Calculated properties

chalcopyrite BeSiAs₂ by HSE06 with spin-orbit coupling → conduction-band density of states mass md* on the n-type side 0.92 m_e, calculated minimum direct gap minus fundamental gap 0.00 eV
ordered BeIn₀.₅Ga₁.₅SnAs₄ in P2 by HSE06 with spin-orbit coupling → conduction-band density of states mass md* on the n-type side 0.26 m_e, calculated minimum direct gap minus fundamental gap 0.12 eV